r2SCAN run on CuScS2 [C2/m] finished: E_f = -1.5 eV atom⁻¹